Ir(111), with a quarter layer of O in fcc hollows (2×2), reaction Ru(EtCp)2 → C14H17Ru* + H* (dissociative adsorption), 1.02 nm² supercell; transition-state theory on r2SCAN+rVV10 (remark: this method missed its lab check on barriers; a higher saddle may lie on the way); log10 k (s⁻¹) for barrier crossing from the adsorbed state, 100 °C 0.3; log10 k (s⁻¹) for barrier crossing from the adsorbed state, 200 °C 2.8; log10 k (s⁻¹) for barrier crossing from the adsorbed state, 300 °C 4.5; log10 k (s⁻¹) for barrier crossing from the adsorbed state, 400 °C 5.7
orthorhombic titanium disilicide (TiSi2) (space group Fddd), Br bound to the Ti vacancy; DFT (r2SCAN) (remark: not checked against measurements); log₁₀(N_vac/N_host) for a trapped Br fraction of 0.5 at T = 100 °C -34.8; log₁₀(N_vac/N_host) for a trapped Br fraction of 0.5 at T = 400 °C -19.7; log₁₀(N_vac/N_host) for a trapped Br fraction of 0.5 at T = 800 °C -12.6